Calculated properties

compound; case; theory; remark; Ti 2p3/2 binding energy (referenced to the Fermi level, calibrated to one measured line) [eV]
clean C54-TiSi2(001) slab; "surface Ti atom (bonded to 7 Si, and to N of the adsorbate; 0.2 Å above the adsorbate-free surface's top heavy atom) beside intact adsorbed SiMe3(NMe2), surface concentration Γ = 0.64 nm⁻²"; PBEsol ΔSCF on r2SCAN+rVV10 geometries; "its lab check passed, but had no case like this; the thin slab distorts; the surface is metastable, as it has a lower form; its calibration, in a metal, may not carry over; a bond of the surface opens"; 454.09